{"formula": "monoclinic In6Ga4AsP5Sb4", "sg": "C2", "xc": "HSE06", "remark": "doubtful: it includes the strain energy of another functional's geometry", "In3Ga2As3Sb2–In3Ga2P3Sb2 mixing energy (I-4m2 endmembers as reference) [meV atom⁻¹]": 2.069}
{"formula": "orthorhombic In6Ga4As3P3Sb4", "sg": "C222", "xc": "HSE06", "remark": "doubtful: it includes the strain energy of another functional's geometry", "In3Ga2As3Sb2–In3Ga2P3Sb2 mixing energy (I-4m2 endmembers as reference) [meV atom⁻¹]": -0.577}